First-principles data

| Formula | System | Method | Remark | Result |
|---|---|---|---|---|
| amorphous In-Ga-Zn oxide (In:Ga:Zn = 2:2:1) | O atom (bonded to 3 In and 1 Ga at 1.85 to 2.44 Å), defect-free, quenched sample 7 | DFT (r2SCAN) | such values missed their lab check; a learned potential made the glass | ¹⁷O quadrupole coupling constant (C_Q) 2.48 MHz; ηQ 0.68 |
| reaction Mo(PhEt)2(g) + 11 CH3OH(g) → Mo(s) + 11 CO(g) + 16 CH4(g) | PhEt: ethylbenzene | ωB97M-V with measured sublimation enthalpies | this method missed its lab check | reaction enthalpy at 298 K -4.30 eV |